Calculated properties

the aqueous reaction H2SO4 + Sn(OH)3(OSn(OH)3) → Sn(OH)3(OS(O)2(OH)) + Sn(OH)4, undissociated molecules at 1 mol/L in pure water, no explicit solvent / ωB97M-V/SMD//B3LYP-D4 (remark: checked against only a few measurements) / free energy of reaction ΔG$_{r}$ (T = 25 °C) -23.0 kJ/mol / change in electronic energy on reaction -12.0 kJ/mol
asymmetric 53° grain boundary (12 -10 -2 3)/(-4 -6 10 13) in hcp Ru with interstitial C, site ranked 90 of 123 from the most stable by a learned potential, 0.77 solute atoms per nm² / RPBE (remark: not checked against measurements) / impurity segregation energy from the most stable site in the ruthenium bulk (negative if the impurity is bound) -0.14 eV
gadolinium-doped ZrO$_{2}$, monoclinic P21/c polymorph, 6.25% cation-site substitution, 1.56% of O sites vacant as compensation, clamped to the polar phase's (111) plane at +1% biaxial strain, in its own lowest orientation, one quasi-random Zr30Gd2O63 cell / DFT (LDA) (remark: not checked against measurements) / relative energy (polar Pca2_1 film = 0) 34.2 meV per formula unit
(101) surface of α-cristobalite SiO$_{2}$ with 4.9 F/nm², etch step (*O)3SiF + CF3(g) → (*O)2SiF• + *OCF3 (CF3• breaking the Si-O back bond, from the O side), 1.63 nm² cell / rev-vdW-DF2//r²SCAN+rVV10 (remark: not checked against measurements) / initial-state adsorption energy E$_{ads}$ (negative values indicate binding) -0.15 eV / energy of reaction at the most stable site found, referenced to the separated reactants 1.51 eV
gaseous bis(ethylcyclopentadienyl)ruthenium (Ru(EtCp)2), C atom (bonded to 3 H and C; one of 2 alike), isolated molecule / r²SCAN on r²SCAN+rVV10 geometries / Q$_{Bader}$ of C (ground state) -0.01 e / net Bader charge of the core-ionized carbon atom, core-hole charge included -1.10 e
amorphous TiO$_{2}$ with 4.1×10¹⁴ OH/cm², reaction Ru(tmm)(CO)3 → Ru(tmm)(CO)2* + CO (Ru(tmm)(CO)3 = tricarbonyl(trimethylenemethane)ruthenium) at a full inhibitor layer of 3-hexyne (bound by hexyne + H* → C6H11*; 2.7 per nm²), less one molecule per cell,, 1.46 nm² cell, gas at 10 Pa / transition-state theory on rev-vdW-DF2//r²SCAN+rVV10 (remark: not checked against measurements; an unconfirmed saddle; one patch of a glass that a learned potential made; the separated products may be too high; with estimated vibrations) / log10(net TOF / s⁻¹) at 150 °C, without competing reactions -14.5 / log10(net TOF / s⁻¹) at 250 °C, without competing reactions -11.9 / log10(net TOF / s⁻¹) at 350 °C, without competing reactions -10.1
In-Ga-Zn oxide (amorphous, 1:2:1 metal atomic ratio), O atom (bonded to 3 Ga; 3.93 Å from the defect) at interstitial H (charge +1; as a hydroxyl; nearest metals In at 2.5 Å, Ga at 2.5 Å, In at 2.6 Å, Ga at 3.0 Å and Ga at 3.0 Å) / HSE06 on r²SCAN geometries (remark: such values missed their lab check; a learned potential made the glass; includes a lasting rearrangement of the glass) / ¹⁷O C_Q 6.29 MHz
pristine rhodium (111) substrate, C atom (in CH3; bonded to 3 H, and to 3 Rh of the surface) of reacted AlMe2(OiPr) (split into C4H10AlO (on Rh) and CH3 (on Rh)), coverage 1.01 per nm² / r²SCAN+rVV10 (remark: other products may be lower) / r(C-H) 1.12 Å / distance from C to the nearest surface Rh atom 2.24 Å / longest C–Rh(surf) bond length 2.26 Å / height above the topmost non-hydrogen atom of the adsorbate-free surface 1.7 Å
gaseous SbHBr⁻, anion of: bromohydridoantimony / ωB97M-V//ωB97X-D3(BJ) / spin multiplicity of the ground state 1
Al,Gd-codoped m-Hf$_{0.5}$Zr$_{0.5}$O$_{2}$ (P21/c), 6.25% Al and 6.25% Gd per cation site, compensating V_O on 3.12% of O sites, stress-free, one quasi-random Hf14Zr14Al2Gd2O62 cell / DFT (LDA) (remark: not checked against measurements; a more distorted form of the stress-free monoclinic phase is lower) / shortest lattice parameter of the pseudocubic cell 5.111 Å / intermediate pseudocubic lattice constant 5.130 Å / longest pseudocubic lattice parameter 5.251 Å
AlH(CH$_{3}$)I* → AlHI* + CH$_{3}$* on Al-terminated Al$_{3}$Ti(110) / rev-vdW-DF2 (remark: this method missed its lab check; the top lies below the separated reactants or products) / activation barrier relative to the adsorbed reactant 0.40 eV / transition-state energy referenced to the vapour-phase reactant -1.53 eV
(110) ZnF$_{2}$, reaction Zn* + 2 F* + PMe3(g) → Zn vacancy + ZnF2(PMe3)(g) at a top Zn atom (originally bonded to 5 F), 1.65 nm² cell / r²SCAN+rVV10 (remark: not checked against measurements) / overall reaction energy per removed atom 2.90 eV